B3LYP-D4/C-PCM run on transition state 1 of the reaction in which water, aided by H₃PO₄, splits the Si–N bond of the SiCN cluster model Si(CH₃)₂(NH₂)-NHSiH₃ in aqueous solution, 3 further explicit waters, etchant at 1 mol/L, associative path; at this point: Si-O forms finished: d(Si–N) for the bond to the leaving group = 1.745 angstrom, magnitude of the unstable-mode frequency = 76 cm⁻¹, length of the forming Si–O bond = 2.394 angstrom, ∠(incoming group···central atom–leaving group) = 85 deg
r2SCAN+rVV10 run on clean m-HfO₂(-111), reaction Hf* + H(Me2amd)(g) → Hf(Me2amd)* + H* (on O) (Me2amd = N,N'-dimethylacetamidinate) at a top Hf atom (originally bonded to 6 O), lateral cell area of 1.31 nm² (remark: not checked against measurements) finished: energy of reaction for ligand uptake = -2.32 eV
RPBE on r2SCAN geometries run on Ir [Fm-3m], substitutional Ge on the Ir site at the (111) intrinsic stacking fault (remark: not checked against measurements) finished: ΔE_seg (site adjacent to the fault plane, nearest position, negative = segregation favored) = -0.244 eV
r2SCAN+rVV10//rev-vdW-DF2 run on decomposition of adsorbed CH₃N(CH)NH₂ to adsorbed CH₃NCH and adsorbed NH₂ on the Ru(0001) surface (remark: not checked against measurements) finished: reaction energy E_rxn, non-interacting separate adsorbates = -1.76 eV
optB88-vdW//r2SCAN+rVV10 run on bare Cu(111), reaction aniline → NHPh* + H* (by N-H scission), 0.88 nm² cell (remark: not checked against measurements) finished: E(adsorbed products) − E(separated reactants), with the surface annealed = -0.29 eV
B3LYP-D4/C-PCM run on third transition state in the aqueous cleavage of the Si-N bond of Si(OSiH3)2(NH2)-NHSiH3 (a cluster model of silicon oxynitride) by OH⁻, 3 further explicit waters, etchant at 1 mol/L, associative path; at this point: Si-N breaks finished: d(Si–N) for the bond to the leaving group = 2.459 angstrom, magnitude of the unstable-mode frequency = 117 cm⁻¹
r2SCAN run on a-In–Ga–Zn–O with cation ratio In:Ga:Zn = 5:1:6, Zn atom (bonded to 4 O; 2.88 Å from the defect) at an O vacancy holding two H (charge +2; as one H on metal and a hydroxyl; the missing O was bonded to 2 In and 1 Ga; nearest metals Ga at 1.7 Å, In at 2.1 Å, Zn at 3.2 Å, In at 3.3 Å and Zn at 3.4 Å) (remark: such values missed their lab check; a learned potential made the glass) finished: ⁶⁷Zn quadrupole coupling C_Q (eQV_zz/h) = 11.2 MHz, η_Q = 0.65
scalar-relativistic CCSD(T) run on an isolated pair of neutral Ni and Ag atoms, lowest electronic state found, head-on collision, by centre-of-mass energy (remark: not checked against measurements; less sure, as one determinant describes the pair poorly) finished: distance of closest approach r_0 at E = 30 eV = 1.335 angstrom
HISS + transition-state theory with r2SCAN prefactors run on H-occupied O vacancy in amorphous In-Zn oxide with In:Zn = 1:2, avg. over sites (remark: a learned potential made the glass; not checked against measurements; in r2SCAN it would probably ionise first at some sites) finished: lg(k/s⁻¹) for the lowest-barrier H jump from metal to metal at 100 °C in charge state +1 = -9.6, lg(k/s⁻¹) for the lowest-barrier H jump from metal to metal at 250 °C in charge state +1 = -3.0, lg(k/s⁻¹) for the lowest-barrier H jump from metal to metal at 400 °C in charge state +1 = 0.7
LAK on r2SCAN geometries run on underdense amorphous InGaZnO₄ of density 5.53 g/cm³, O atom (bonded to 2 In and 1 Zn; 2.62 Å from the defect) at an O vacancy (charge +2; the missing O was bonded to 1 In and 2 Ga; nearest metals In at 2.1 Å, Ga at 2.6 Å, Ga at 2.6 Å, In at 3.3 Å and Zn at 3.4 Å) (remark: such values missed their lab check; a learned potential made the glass; the sign means little, as η is near 1) finished: ¹⁷O C_Q = 4.10 MHz
LAK on r2SCAN geometries run on InGaZnO₄ (R3m) with [Al_In] = 7.7×10²⁰ cm⁻³ (6.25% of all In sites), crystal with separate Ga and Zn layers, neutral dopants in a periodic supercell, undoped r2SCAN lattice parameters, without SOC (remark: not checked against measurements) finished: no. of free carriers per dopant (host conduction or valence band) = 0.00
binary-encounter-Bethe (BEB) theory on Hartree-Fock orbitals with an ωB97M-V threshold run on gaseous WI2, name: tungsten diiodide (remark: not checked against measurements; Hartree-Fock's electronic state may differ from DFT's) finished: maximum total EI cross section = 15.5 Å², electron ionization (EI) cross-section peak energy = 56 eV